Calculated properties

Crystal & System & Functional & Remark & Result \\
\hline
surface reaction H$_2$O(ads) + I(ads) → HI(ads) + OH(ads) on the Si-terminated (011) surface of MnP-type RhSi (lattice parameters b < a < c) & - & optB88-vdW//rev-vdW-DF2 & not checked against measurements & reaction energy (each species adsorbed separately) 0.30 eV \\
Si (silicon) & zirconium in an interstitial position, charge +1, spin 3/2, about Td symmetry, nucleus: Si with 4 Si at 2.35 to 2.36 Å, 5.96 Å from the atom with the most spin, mean of 12 alike & PBEsol on HSE06 geometries & the isotropic part lacks core polarization & isotropic ²⁹Si hyperfine coupling a -4.55 MHz; axial ²⁹Si hyperfine coupling b (A∥ = a + 2b) -0.34 MHz \\
reaction RuCp2* → Ru(Cp)* + (Cp)* on Ru(0001) precovered with 10.1 O per nm² & 1.59 nm² cell & rev-vdW-DF2 & this method missed its lab check on clean surfaces' barriers; DFT didn't follow the whole path & energy of the transition state relative to the gas-phase reactant 1.17 eV \\
bare monoclinic ZrO2(-111) & ordered monolayer of the thiol C18H38S (R-SH → RS* + H*, R = octadecyl, H* on a surface anion) & optB88-vdW on rev-vdW-DF2 geometries & this kind of calculation missed its lab check; at one density or more, protons moved, so the layer isn't quite the equation's product & packing density with the lowest energy per molecule (out of 2.25 and 4.51) 2.25 molecules/nm² \\